Computed values

Within DFT-HSE06, Mg3TaAu4 (#123) is found to have a lowest zone-center optical phonon frequency (negative if imaginary) of 45.02 cm^-1.

Within vdW-DF-cx, Bi2SO5 (#1) is found to have an electron band mass of 0.54 m_e.

TaMoCN (P3m1) was studied in r²SCAN-L, where its electronic density of states near the Fermi level (within about 0.2 eV) equals 0.277 states/eV per atom.

Within DFT-r2SCAN, Al5P2Sb3 (#44) is found to have an a-axis length of 4.162 Å, a unit-cell parameter b of 20.95 Å, a c of 5.855 Å, a mass density of 3.656 g/cm³ and a mean distance to the closest neighbouring atom of 2.484 Å.